Computed values

formula  space group  case  method  remark  result
YVO4  I41/amd  Zr on Y's site  HSE06  further charges may be stable  emission width at 300 K (hole capture at charge 0) 0.75 eV
monoclinic BaTi2O5 (BT2)  C2, no. 5  (100) facet, outermost layer O, subsurface TiO, from the bulk band edges  r²SCAN  -  electron affinity 3.6 eV